ZrPd4Pt4 in Cm by mBEEF (remark: doubtful: it includes the strain energy of another functional's geometry) -> energy of mixing from ZrPt8 and ZrPd8 in the I4/mmm structure -21.91 meV/atom